DFT results

Ti5Mn4Rh [P4/mmm, no. 123] / r2SCAN + SOC / magnetic anisotropy constant 0.042 MJ/m³ / magnetic anisotropy energy 0.0091 meV per magnetic atom